Computed values

La2Ru3Ge5 [Ibam] / DFT-r2SCAN / nearest neighbours (Ru–Ge): 2.48 Å / nearest neighbours (La–Ge): 3.04 Å
LaYAg2Sn2 [P3m1] / DFT-r2SCAN / nearest neighbours (Ag–Sn): 2.79 Å / nearest neighbours (Y–Ag): 3.07 Å / nearest neighbours (La–Ag): 3.27 Å
Li2MnGeBr6 [R3] / r2SCAN+U+rVV10 / nearest neighbours (Li–Br): 2.66 Å / nearest neighbours (Mn–Br): 2.66 Å / nearest neighbours (Ge–Br): 2.75 Å
Y2Cu3Zn [Cm] / DFT-r2SCAN / nearest neighbours (Cu–Cu): 2.49 Å / nearest neighbours (Cu–Zn): 2.49 Å / nearest neighbours (Y–Cu): 2.87 Å
K2NpO4(O2) [C2/m] / DFT-r2SCAN / nearest neighbours (O–O): 1.33 Å / nearest neighbours (Np–O): 1.87 Å / nearest neighbours (K–O): 2.71 Å
Zr12AgIn3 [P4/mmm] / DFT-r2SCAN / nearest neighbours (Zr–Ag): 3.11 Å / nearest neighbours (Zr–Zr): 3.11 Å / nearest neighbours (Zr–In): 3.15 Å
Ba2LaCo2TaO8 [P2/m] / r2SCAN+U / nearest neighbours (Ta–O): 1.95 Å / nearest neighbours (Co–O): 2.00 Å / nearest neighbours (La–O): 2.53 Å / nearest neighbours (Ba–O): 2.84 Å
BiNiPuO6 [P-31c] / r2SCAN+U / nearest neighbours (Pu–O): 2.01 Å / nearest neighbours (Ni–O): 2.07 Å / nearest neighbours (Bi–O): 2.35 Å